- VW3S3Se5 (space group P3m1): HSE06+D3(BJ) net spin moment 0.08 Bohr magnetons per atom
- NiScO3 (space group R-3c, no. 167): DFT (r2SCAN) net spin moment 0.20 Bohr magnetons per atom